First-principles data

Formula & Space group & Case & Theory & Remark & Result \\
\hline
ZrCuSiP & P4/nmm & CB electrons & HSE06 + spin-orbit coupling & - & Seebeck coefficient S at T = 300 K and doping concentration 1e+18 cm⁻³ -4 μV K⁻¹; Seebeck coefficient S at T = 300 K and doping concentration 1e+19 cm⁻³ -4 μV K⁻¹; Seebeck coefficient S at T = 300 K and doping concentration 1e+20 cm⁻³ -4 μV K⁻¹; Seebeck coefficient S at T = 300 K and doping concentration 1e+21 cm⁻³ -4 μV K⁻¹ \\
CaTeO4 & Pbcn & CB electrons & r2SCAN + spin-orbit coupling & - & Seebeck coefficient S at T = 300 K and doping concentration 1e+21 cm⁻³ -18 μV K⁻¹ \\
SrBi2O6 & P63/mcm & hole carriers & HSE06 + spin-orbit coupling & - & Seebeck coefficient S at T = 300 K and doping concentration 1e+18 cm⁻³ 640 μV K⁻¹; Seebeck coefficient S at T = 300 K and doping concentration 1e+19 cm⁻³ 442 μV K⁻¹; Seebeck coefficient S at T = 300 K and doping concentration 1e+20 cm⁻³ 248 μV K⁻¹; Seebeck coefficient S at T = 300 K and doping concentration 1e+21 cm⁻³ 88 μV K⁻¹ \\
Li2SnF6 & P42/mnm & electrons & r2SCAN + spin-orbit coupling & - & Seebeck coefficient S at T = 300 K and doping concentration 1e+21 cm⁻³ -26 μV K⁻¹ \\
Ag4CdSi2S7 & Cc & hole carriers & HSE06 + spin-orbit coupling & - & Seebeck coefficient S at T = 300 K and doping concentration 1e+21 cm⁻³ 24 μV K⁻¹ \\
Ca3Al2Ge2 & Immm & CB electrons & r2SCAN + spin-orbit coupling & The undoped crystal's own electrons and holes change the coefficient by 10 μV/K or more up to 10²¹ per cm³ at 300 K, up to 10²¹ at 600 K and up to 10²¹ at 900 K, and the second set's often at heavier doping and lower temperature too. Those values, of which some even have their sign reversed, hang on the overlap, and on giving electrons and holes the same relaxation time. r2SCAN can close a real gap. HSE06 gives these bands no gap & Seebeck coefficient S at T = 300 K and doping concentration 1e+21 cm⁻³ 1 μV K⁻¹ \\
HfZr2Se6 & P-3m1 & hole carriers & r2SCAN + spin-orbit coupling & The undoped crystal's own electrons and holes change the coefficient by 10 μV/K or more up to 10¹⁸ per cm³ at 600 K and up to 10¹⁹ at 900 K, and the second set's often at heavier doping and lower temperature too. Those values hang on the gap, and on giving electrons and holes the same relaxation time. r2SCAN usually makes a gap too narrow. HSE06 gives these bands a gap of 0.82 eV & Seebeck coefficient S at T = 300 K and doping concentration 1e+21 cm⁻³ 31 μV K⁻¹ \\
Ag2CdO4 & I41/a & holes & HSE06 + spin-orbit coupling & The holes are so heavy that they may hop rather than move in bands, which the calculation assumes & Seebeck coefficient S at T = 300 K and doping concentration 1e+18 cm⁻³ 807 μV K⁻¹; Seebeck coefficient S at T = 300 K and doping concentration 1e+19 cm⁻³ 609 μV K⁻¹; Seebeck coefficient S at T = 300 K and doping concentration 1e+20 cm⁻³ 411 μV K⁻¹; Seebeck coefficient S at T = 300 K and doping concentration 1e+21 cm⁻³ 215 μV K⁻¹ \\
TaNiB2 & Pnma & electrons & HSE06 + spin-orbit coupling & - & Seebeck coefficient S at T = 300 K and doping concentration 1e+18 cm⁻³ 4 μV K⁻¹; Seebeck coefficient S at T = 300 K and doping concentration 1e+19 cm⁻³ 4 μV K⁻¹; Seebeck coefficient S at T = 300 K and doping concentration 1e+20 cm⁻³ 4 μV K⁻¹ \\
HfP2 & Pnma & hole carriers & r2SCAN + spin-orbit coupling & The undoped crystal's own electrons and holes change the coefficient by 10 μV/K or more up to 10²¹ per cm³ at 300 K, up to 10²¹ at 600 K and up to 10²¹ at 900 K, and the second set's often at heavier doping and lower temperature too. Those values, of which some even have their sign reversed, hang on the overlap, and on giving electrons and holes the same relaxation time. r2SCAN can close a real gap. HSE06 gives these bands no gap & Seebeck coefficient S at T = 300 K and doping concentration 1e+18 cm⁻³ 1 μV K⁻¹; Seebeck coefficient S at T = 300 K and doping concentration 1e+19 cm⁻³ 1 μV K⁻¹; Seebeck coefficient S at T = 300 K and doping concentration 1e+20 cm⁻³ 1 μV K⁻¹; Seebeck coefficient S at T = 300 K and doping concentration 1e+21 cm⁻³ -1 μV K⁻¹ \\
CaGaGe & P63/mmc & hole carriers & HSE06 + spin-orbit coupling & - & Seebeck coefficient S at T = 300 K and doping concentration 1e+21 cm⁻³ -6 μV K⁻¹ \\
Ca3Ga5 & Cmcm & CB electrons & HSE06 + spin-orbit coupling & - & Seebeck coefficient S at T = 300 K and doping concentration 1e+18 cm⁻³ 5 μV K⁻¹; Seebeck coefficient S at T = 300 K and doping concentration 1e+19 cm⁻³ 5 μV K⁻¹; Seebeck coefficient S at T = 300 K and doping concentration 1e+21 cm⁻³ 8 μV K⁻¹ \\
Ru4Al3B2 & P4/mmm & holes & r2SCAN + spin-orbit coupling & The undoped crystal's own electrons and holes change the coefficient by 10 μV/K or more up to 10²¹ per cm³ at 300 K, up to 10²¹ at 600 K and up to 10²¹ at 900 K, and the second set's often at heavier doping and lower temperature too. Those values hang on the overlap, and on giving electrons and holes the same relaxation time. r2SCAN can close a real gap. HSE06 gives these bands no gap & Seebeck coefficient S at T = 300 K and doping concentration 1e+18 cm⁻³ 1 μV K⁻¹; Seebeck coefficient S at T = 300 K and doping concentration 1e+19 cm⁻³ 1 μV K⁻¹; Seebeck coefficient S at T = 300 K and doping concentration 1e+20 cm⁻³ 1 μV K⁻¹ \\
CuInS2 & R3m & hole carriers & HSE06 + spin-orbit coupling & - & Seebeck coefficient S at T = 300 K and doping concentration 1e+18 cm⁻³ -32 μV K⁻¹; Seebeck coefficient S at T = 300 K and doping concentration 1e+19 cm⁻³ 98 μV K⁻¹; Seebeck coefficient S at T = 300 K and doping concentration 1e+20 cm⁻³ 150 μV K⁻¹; Seebeck coefficient S at T = 300 K and doping concentration 1e+21 cm⁻³ 49 μV K⁻¹ \\
BaLaCuSeS2 & Cmcm & hole carriers & HSE06 + spin-orbit coupling & - & Seebeck coefficient S at T = 300 K and doping concentration 1e+18 cm⁻³ 504 μV K⁻¹; Seebeck coefficient S at T = 300 K and doping concentration 1e+19 cm⁻³ 312 μV K⁻¹; Seebeck coefficient S at T = 300 K and doping concentration 1e+20 cm⁻³ 159 μV K⁻¹; Seebeck coefficient S at T = 300 K and doping concentration 1e+21 cm⁻³ 63 μV K⁻¹ \\
C3H3KO3 & P21/c & electrons & HSE06 + spin-orbit coupling & - & Seebeck coefficient S at T = 300 K and doping concentration 1e+18 cm⁻³ -644 μV K⁻¹; Seebeck coefficient S at T = 300 K and doping concentration 1e+19 cm⁻³ -445 μV K⁻¹; Seebeck coefficient S at T = 300 K and doping concentration 1e+20 cm⁻³ -247 μV K⁻¹; Seebeck coefficient S at T = 300 K and doping concentration 1e+21 cm⁻³ -68 μV K⁻¹ \\
inverse spinel Mg2SnO4 & Imma & holes & HSE06 + spin-orbit coupling & - & Seebeck coefficient S at T = 300 K and doping concentration 1e+18 cm⁻³ 795 μV K⁻¹; Seebeck coefficient S at T = 300 K and doping concentration 1e+19 cm⁻³ 597 μV K⁻¹; Seebeck coefficient S at T = 300 K and doping concentration 1e+20 cm⁻³ 400 μV K⁻¹; Seebeck coefficient S at T = 300 K and doping concentration 1e+21 cm⁻³ 210 μV K⁻¹ \\
ZnS & P3m1 & hole carriers & r2SCAN + spin-orbit coupling & - & Seebeck coefficient S at T = 300 K and doping concentration 1e+18 cm⁻³ 563 μV K⁻¹; Seebeck coefficient S at T = 300 K and doping concentration 1e+19 cm⁻³ 368 μV K⁻¹; Seebeck coefficient S at T = 300 K and doping concentration 1e+20 cm⁻³ 191 μV K⁻¹; Seebeck coefficient S at T = 300 K and doping concentration 1e+21 cm⁻³ 63 μV K⁻¹ \\
CsLaZnTe3 & Cmcm & CB electrons & HSE06 + spin-orbit coupling & - & Seebeck coefficient S at T = 300 K and doping concentration 1e+21 cm⁻³ -30 μV K⁻¹ \\
strontium hexaaluminate (SrAl12O19) & - & hole carriers & HSE06 + spin-orbit coupling & - & Seebeck coefficient S at T = 300 K and doping concentration 1e+18 cm⁻³ 566 μV K⁻¹; Seebeck coefficient S at T = 300 K and doping concentration 1e+19 cm⁻³ 367 μV K⁻¹; Seebeck coefficient S at T = 300 K and doping concentration 1e+20 cm⁻³ 170 μV K⁻¹; Seebeck coefficient S at T = 300 K and doping concentration 1e+21 cm⁻³ 11 μV K⁻¹ \\
jeremejevite Al6(BO3)5F3 & - & CB electrons & r2SCAN + spin-orbit coupling & - & Seebeck coefficient S at T = 300 K and doping concentration 1e+21 cm⁻³ -12 μV K⁻¹ \\
AuSb2S2 & P21/m & CB electrons & r2SCAN + spin-orbit coupling & The undoped crystal's own electrons and holes change the coefficient by 10 μV/K or more up to 10²¹ per cm³ at 300 K, up to 10²¹ at 600 K and up to 10²¹ at 900 K, and the second set's often at heavier doping and lower temperature too. Those values, of which some even have their sign reversed, hang on the overlap, and on giving electrons and holes the same relaxation time. r2SCAN can close a real gap. HSE06 gives these bands no gap & Seebeck coefficient S at T = 300 K and doping concentration 1e+18 cm⁻³ 2 μV K⁻¹; Seebeck coefficient S at T = 300 K and doping concentration 1e+19 cm⁻³ 2 μV K⁻¹; Seebeck coefficient S at T = 300 K and doping concentration 1e+21 cm⁻³ 1 μV K⁻¹ \\
PdP2 & C2/c & holes & HSE06 + spin-orbit coupling & - & Seebeck coefficient S at T = 300 K and doping concentration 1e+18 cm⁻³ 616 μV K⁻¹; Seebeck coefficient S at T = 300 K and doping concentration 1e+19 cm⁻³ 418 μV K⁻¹; Seebeck coefficient S at T = 300 K and doping concentration 1e+20 cm⁻³ 224 μV K⁻¹; Seebeck coefficient S at T = 300 K and doping concentration 1e+21 cm⁻³ 63 μV K⁻¹ \\
antiperovskite Sm3TlC & - & CB electrons & DFT-HSE06 & - & Seebeck coefficient S at T = 300 K and doping concentration 1e+18 cm⁻³ -7 μV K⁻¹; Seebeck coefficient S at T = 300 K and doping concentration 1e+19 cm⁻³ -16 μV K⁻¹; Seebeck coefficient S at T = 300 K and doping concentration 1e+20 cm⁻³ -72 μV K⁻¹; Seebeck coefficient S at T = 300 K and doping concentration 1e+21 cm⁻³ -40 μV K⁻¹ \\
CH3CsN2O & P212121 & CB electrons & HSE06 + spin-orbit coupling & - & Seebeck coefficient S at T = 300 K and doping concentration 1e+21 cm⁻³ -30 μV K⁻¹ \\
ordered Bi2Se2.5S0.5 & C2/m & hole carriers & r2SCAN + spin-orbit coupling & The undoped crystal's own electrons and holes change the coefficient by 10 μV/K or more up to 10²⁰ per cm³ at 300 K, up to 10²¹ at 600 K and up to 10²¹ at 900 K, and the second set's often at heavier doping and lower temperature too. Those values, of which some even have their sign reversed, hang on the overlap, and on giving electrons and holes the same relaxation time. r2SCAN can close a real gap. HSE06 gives these bands a gap of 0.07 eV & Seebeck coefficient S at T = 300 K and doping concentration 1e+19 cm⁻³ -7 μV K⁻¹ \\
Tl2PtCl6 & Fm-3m & hole carriers & HSE06 + spin-orbit coupling & - & Seebeck coefficient S at T = 300 K and doping concentration 1e+18 cm⁻³ 745 μV K⁻¹; Seebeck coefficient S at T = 300 K and doping concentration 1e+19 cm⁻³ 547 μV K⁻¹; Seebeck coefficient S at T = 300 K and doping concentration 1e+20 cm⁻³ 349 μV K⁻¹; Seebeck coefficient S at T = 300 K and doping concentration 1e+21 cm⁻³ 155 μV K⁻¹ \\
Zn4P6N12Te & I-43m & hole carriers & HSE06 + spin-orbit coupling & - & Seebeck coefficient S at T = 300 K and doping concentration 1e+18 cm⁻³ 753 μV K⁻¹; Seebeck coefficient S at T = 300 K and doping concentration 1e+19 cm⁻³ 555 μV K⁻¹; Seebeck coefficient S at T = 300 K and doping concentration 1e+20 cm⁻³ 357 μV K⁻¹; Seebeck coefficient S at T = 300 K and doping concentration 1e+21 cm⁻³ 162 μV K⁻¹ \\
TiRhBi & F-43m & CB electrons & HSE06 + spin-orbit coupling & - & Seebeck coefficient S at T = 300 K and doping concentration 1e+18 cm⁻³ -712 μV K⁻¹; Seebeck coefficient S at T = 300 K and doping concentration 1e+19 cm⁻³ -514 μV K⁻¹; Seebeck coefficient S at T = 300 K and doping concentration 1e+20 cm⁻³ -317 μV K⁻¹; Seebeck coefficient S at T = 300 K and doping concentration 1e+21 cm⁻³ -136 μV K⁻¹ \\
PbB4O7 & Pmn21 & CB electrons & HSE06 + spin-orbit coupling & - & Seebeck coefficient S at T = 300 K and doping concentration 1e+21 cm⁻³ -14 μV K⁻¹ \\
ScRhSi2 & Pnma & hole carriers & r2SCAN + spin-orbit coupling & The undoped crystal's own electrons and holes change the coefficient by 10 μV/K or more up to 10²¹ per cm³ at 300 K, up to 10²¹ at 600 K and up to 10²¹ at 900 K, and the second set's often at heavier doping and lower temperature too. Those values hang on the overlap, and on giving electrons and holes the same relaxation time. HSE06 gives these bands no gap & Seebeck coefficient S at T = 300 K and doping concentration 1e+20 cm⁻³ 2 μV K⁻¹; Seebeck coefficient S at T = 300 K and doping concentration 1e+21 cm⁻³ 0 μV K⁻¹ \\
half-Heusler TaFeSb & - & hole carriers & HSE06 + spin-orbit coupling & - & Seebeck coefficient S at T = 300 K and doping concentration 1e+18 cm⁻³ 664 μV K⁻¹; Seebeck coefficient S at T = 300 K and doping concentration 1e+19 cm⁻³ 466 μV K⁻¹; Seebeck coefficient S at T = 300 K and doping concentration 1e+20 cm⁻³ 270 μV K⁻¹; Seebeck coefficient S at T = 300 K and doping concentration 1e+21 cm⁻³ 102 μV K⁻¹ \\